Computed values

We ran LDA on hexagonal delafossite YCuO₂ and found that its formation energy per atom is -2.64 eV per atom.
We ran HSE06 on Lu4SnN2S in P-6m2 and found that its computed band gap is 0.00 eV.
We ran PET-OMAD-S (machine-learned potential) on ordered Ba₀.₂₅Sr₀.₇₅Mg in No. 229 and found that its B0 is 19 GPa.
We ran LDA on LiYTe₂ in No. 141 and found that its wavenumber of the lowest-lying optical phonon at the Brillouin zone centre (negative if imaginary) is 44.07 cm-1.